Computed values

According to optB88-vdW//rev-vdW-DF2, the reaction COH* → OH* + C* on Sc/Si-terminated ScSi(010) (axes c < a < b) (remark: the same calculation in rev-vdW-DF2 missed its lab check; the program warned about an electronic state; no saddle, as the path falls straight to the products) has a maximum energy along the proposed reaction path, relative to the adsorbed reactant of 0.01 eV. According to LDA, polar orthorhombic (Pca21) HfO2 with Gd on 6.25% of the cation sites and compensating vacancies on 1.56% of the O sites ((001) film at 0% biaxial strain, one quasi-random Hf30Gd2O63 cell, single domain, axis 1 the long one and 3 along the polarization as counted from fluorite) (remark: not checked against measurements) has a piezoelectric coefficient e33 of -1.47 C m⁻², a piezoelectric coefficient e31 of -1.07 C m⁻², a piezoelectric coefficient e32 of -1.35 C m⁻², a piezoelectric coefficient e15 of -0.12 C m⁻² and a piezoelectric coefficient e24 of 0.68 C m⁻². At the r²SCAN+rVV10 level, the reaction Si-CH3 + HF → Si-F + CH4 of one molecule with one Si-CH3 bond in hydrogenated amorphous silicon carbide (a-SiC:H, 42 at.% H, Si40C44H60 cell) (for the bond with the lowest-energy transition state found) (remark: barely checked against measurements; the glass is a bond-switching model; probably about 0.2 eV too low, to judge by coupled cluster on molecules) shows a barrier to reaction from the molecule's energetically most favourable state beside the bond of 1.60 eV. According to r²SCAN+rVV10, ZrO2 with the tetragonal P42/nmc structure (in-plane cell vectors of the polar phase's (111) plane scaled by -1% biaxial strain, own orientation of lowest energy) (remark: not checked against measurements) has an orientationally averaged ε∞ of 5.11. At the ωB97M-V//ωB97X-D3(BJ) level, dissociative electron capture by gaseous TeO2F2 to give TeOF2⁻ and atomic oxygen (remark: not checked against measurements; unsure, as CCSD(T) disagrees) shows an Eth (thermochemical, 0 K) of -0.38 eV. At the HSE06 on r²SCAN geometries level, an O atom (bonded to 1 In and 2 Zn; 1.62 Å from the defect) at an O vacancy holding two H (charge +2; as one H on metal and a hydroxyl; the missing O was bonded to 1 In, 1 Ga and 1 Zn; nearest metals Ga at 1.8 Å, In at 2.4 Å, Zn at 2.5 Å, Zn at 3.0 Å and Ga at 3.6 Å) in InGaZnO4 (amorphous) (remark: such values missed their lab check; a learned potential made the glass; the sign means little, as η is near 1) shows a C_Q(¹⁷O) of 4.42 MHz. According to CCSD(T)//ωB97X-D3(BJ), the gas-phase dissociative ionization e⁻ + AsH2(OMe) → AsH(OMe)⁺ + H + 2 e⁻ (remark: not checked against measurements) has an Eth (thermochemical, 0 K) of 10.87 eV. At the rev-vdW-DF2//r²SCAN+rVV10 level, SiMe2(NMe2)2 adsorbed on hydroxylated monoclinic HfO2(-111), with 2.3 terminal OH and 2.3 bridging OH per nm² (0.76 intact molecules per nm²) (remark: not checked against measurements) shows an adsorbate binding energy Eb (more negative = stronger binding) of -1.10 eV.